Calculated properties

Task: estimate the HSE06 (partly with r2SCAN force constants) + T-matrix and Boltzmann transport result for Gd_{Si} in 3C-SiC (F-43m, no. 216) (charge -1, no free-carrier scattering) (remark: the same calculation in r2SCAN missed its lab check on dopants that give free carriers; the defect's scattering is probably a little low; rough, as it's largely extrapolated to long waves; from a small supercell, whose images affect the defect strongly).
Answer: κL at room temperature with 1 × 10²¹ defects/cm³ 47.2 W/mK